Simulation summary

* ScCu2GaO4 (P-3m1, trigonal): GGA-PBEsol (remark: doubtful) harmonic average of the effective mass of holes over crystal directions 1.021 m₀
* Ag4NiAu (P4/mmm, tetragonal): r²SCAN+rVV10 volume 15.8 Å³/atom
* AcAgOSe (P4/nmm, tetragonal): DFT-LDA Debye temperature from elastic constants 253.5 K
* Cu2Al5 (C2/m, monoclinic): r²SCAN density ρ 4.277 g/cm^3, average nearest-neighbor distance 2.698 angstrom, unit-cell edge length a 8.654 angstrom, unit-cell edge length b 3.833 angstrom, unit-cell edge length c 6.182 angstrom, β angle of the conventional unit cell 97.25 degrees